[HSE] MoRu3Ni2 in Amm2: density of states N(E) averaged over approximately EF ± 0.2 eV = 0.702 states/eV per atom
[PET-OMat-S+D3(BJ) (machine-learned potential)] K₂TiS₃ in C2/c, neutral sulfur monovacancy (3-fold site), 24-atom cell, from the pure elements: formation enthalpy = 3.04 eV
[optB88-vdW] Pb2ZrNbO6 in R3m, Ag substituting for Pb (site 1 of 2), 1 in 8 (remark: doubtful: it includes the strain energy of another functional's geometry): substitution energy = 0.27 eV
[r²SCAN] Sn₅Ge₆Si₅ in P3m1, neutral tin monovacancy (next to 3 Ge and 1 Si), 64-atom cell, from the pure elements: formation enthalpy = 2.49 eV
[MS2] Pb₃Sn₃SeTe₅ in P2/m, (110) face, 11.6 Å film: ionization energy = 4.43 eV
[GGA-PBEsol] TaCo₂Al₅ in I4/mmm, (100) face, 5.8 Å film: workfunction = 4.60 eV
[LDA] AlB2-type YB₂ in P6/mmm (remark: doubtful: it includes the strain energy of another functional's geometry): formation energy from the elements = -0.63 eV/atom
[HSE] Ta₅Rh in P4/mmm, (110) face, 4.6 Å film: density of states N(E) averaged over approximately EF ± 0.2 eV = 1.001 states/eV per atom